Computed values

[r²SCAN ΔSCF] ZnGaInO₄ [#10], hafnium–oxygen defect pair (Hf_{In}–Oᵢ), Ga and Zn ordered in rows, charge +1, on the In site with 6 O at 2.17 to 2.23 Å and the O site with 1 Ga at 1.94 Å and 3 In at 2.21 to 2.23 Å, atom: Ga with 4 O at 1.84 to 1.87 Å, 5.3 Å from the defect (remark: such values missed their lab check, which had only other elements): ΔBE(Ga 2p) vs. defect-free bulk = 0.53 eV, initial-state contribution to the Ga 2p core-level shift relative to the perfect crystal = 0.55 eV, final-state relaxation contribution to the Ga 2p BE shift from the perfect-lattice value = -0.02 eV